tetragonal Rh₂ZnIn (P4/mmm), -1% equibiaxial strain in (110) | LDA | density of states within about 0.2 eV of the Fermi level: 0.326 states/eV per atom | mean Fermi velocity: 5.996 10⁵ m/s
VMoS4 (Amm2), on the lattice of WMoS4 | optB88-vdW | density of states within about 0.2 eV of the Fermi level: 0.544 states/eV per atom
tetragonal YRuSi (P4/nmm) | LDA | density of states within about 0.2 eV of the Fermi level: 0.689 states/eV per atom
hexagonal Ni₆BSi₂ (P6̄2m) | HSE06 | density of states within about 0.2 eV of the Fermi level: 0.302 states/eV per atom
rhombohedral PdAu₂Zn₂ (R3̄m), -1% equibiaxial strain in (0001) | r2SCAN+D3(BJ) | density of states within about 0.2 eV of the Fermi level: 0.201 states/eV per atom | energy relative to the unstrained cell: 2.660 meV/atom | mean in-plane stress, positive in tension: -2.715 GPa
orthorhombic MgRh₃B (Amm2) | SCAN | density of states within about 0.2 eV of the Fermi level: 0.668 states/eV per atom
RuMo3C2N2 (P-3m1) | LDA | density of states within about 0.2 eV of the Fermi level: 0.400 states/eV per atom
cubic LaO (I4̄3m) | SOGGA | density of states within about 0.2 eV of the Fermi level: 0.714 states/eV per atom
hexagonal Hf₄GeC₂P (P6̄m2) | HSE06 | density of states within about 0.2 eV of the Fermi level: 0.249 states/eV per atom
monoclinic SnPbSi₂CGe₃ (Cm) | HISS | density of states within about 0.2 eV of the Fermi level: 0.021 states/eV per atom
MnFe7 (Fm-3m), on the lattice of MnNi7 | LDA | density of states within about 0.2 eV of the Fermi level: 1.779 states/eV per atom | largest spin moment on one atom: 0.000 μB
trigonal Cu₃O (P3̄1m), at a pressure of 3 GPa | r2SCAN | density of states within about 0.2 eV of the Fermi level: 0.205 states/eV per atom
Cu3Au-type Ni₃Sn | rev-vdW-DF2 | density of states within about 0.2 eV of the Fermi level: 0.720 states/eV per atom | mean Fermi velocity: 1.468 10⁵ m/s
hexagonal CaNi₃In₂ (P6/mmm) | TASK | density of states within about 0.2 eV of the Fermi level: 0.381 states/eV per atom
monoclinic TiNbCN (P2₁/m) | WC | density of states within about 0.2 eV of the Fermi level: 0.332 states/eV per atom
rhombohedral TiTaRe₂Mo₄ (R3̄m) | PBEsol | density of states within about 0.2 eV of the Fermi level: 0.434 states/eV per atom | shear modulus (Hill average): 130.6 GPa | Young's modulus (Hill average): 339.0 GPa | elastic constant C11: 447.4 GPa | elastic constant C12: 188.6 GPa | elastic constant C13: 203.3 GPa
SnZn4Se2Te3 (R3m) | LDA | density of states within about 0.2 eV of the Fermi level: 0.162 states/eV per atom
orthorhombic Mg₂Ge₃ (Pnnm) | PBEsol | density of states within about 0.2 eV of the Fermi level: 0.341 states/eV per atom
tetragonal HfTiZnGa (I4̄m2) | rev-vdW-DF2 | density of states within about 0.2 eV of the Fermi level: 0.796 states/eV per atom | mean Fermi velocity: 3.422 10⁵ m/s
orthorhombic MoNb₂TaC₄ (Pmmm) | r2SCAN+D3(BJ)-ATM | density of states within about 0.2 eV of the Fermi level: 0.397 states/eV per atom
B2 LaAg | PBEsol | density of states within about 0.2 eV of the Fermi level: 1.057 states/eV per atom | mean Fermi velocity: 4.727 10⁵ m/s | Drude plasma energy (mean over directions): 5.214 eV | resistivity times mean free path, ρλ (mean over directions): 10.07 10⁻¹⁶ Ω m²
orthorhombic WAlO₄ (Cmmm) | SCAN | density of states within about 0.2 eV of the Fermi level: 0.136 states/eV per atom
In2B2PSb3 (R3m) | HSE06 | density of states within about 0.2 eV of the Fermi level: 0.103 states/eV per atom
tetragonal Sc₃AgGa₂ (P4/mmm) | GAM | density of states within about 0.2 eV of the Fermi level: 0.704 states/eV per atom
trigonal TaWSi₂C₄ (P3m1) | BLYP | density of states within about 0.2 eV of the Fermi level: 0.354 states/eV per atom
LaCuO3 (R-3c), -2.4% uniaxial strain along [0001] | r2SCAN+SOC | density of states within about 0.2 eV of the Fermi level: 0.253 states/eV per atom | energy relative to the unstrained cell: 4.675 meV/atom | uniaxial stress, positive in tension: -5.464 GPa
tetragonal MoNiSi₂ (P4/nmm) | r2SCAN | density of states within about 0.2 eV of the Fermi level: 0.221 states/eV per atom | shear modulus (Hill average): 119.6 GPa | Young's modulus (Hill average): 300.8 GPa | elastic constant C11: 337.9 GPa | elastic constant C12: 167.3 GPa | elastic constant C13: 133.6 GPa
tetragonal NaBaTa₂O₆ (P4/mmm) | LDA | density of states within about 0.2 eV of the Fermi level: 0.160 states/eV per atom
ZrNbGe2Sb2 (P4mm), -2% biaxial strain in the (001) plane | HSE06 | density of states within about 0.2 eV of the Fermi level: 0.211 states/eV per atom | energy relative to the unstrained cell: 13.24 meV/atom | mean in-plane stress, positive in tension: -5.511 GPa
Pt2CuAu (I4/mmm) | optB86b-vdW | density of states within about 0.2 eV of the Fermi level: 0.880 states/eV per atom | mean Fermi velocity: 3.750 10⁵ m/s
cubic ScRhCu₄ (F4̄3m) | r2SCAN | density of states within about 0.2 eV of the Fermi level: 0.643 states/eV per atom | Drude plasma energy (mean over directions): 3.928 eV | resistivity times mean free path, ρλ (mean over directions): 12.75 10⁻¹⁶ Ω m²
tetragonal CaRh₂ZnSi (I4mm), at a pressure of 5 GPa | r2SCAN | density of states within about 0.2 eV of the Fermi level: 0.204 states/eV per atom